First-principles data

An In atom (bonded to 5 O; 3.20 Å from the defect) at an O vacancy (charge 0; the missing O was bonded to 1 In and 2 Ga; nearest metals Ga at 1.5 Å, Ga at 1.7 Å, In at 2.4 Å, In at 3.2 Å and Ga at 3.6 Å) in amorphous phase of InGaZnO4 (3 K/ps quench) was studied in DFT-r2SCAN (remark: not checked against measurements; a learned potential made the glass; with the core hole its sign may differ), where its initial-state In 1s binding-energy shift (relative to its element's mean in the defect-free film) equals -0.05 eV and its initial-state In 1s binding-energy shift (relative to the same atom without the defect) equals -0.07 eV.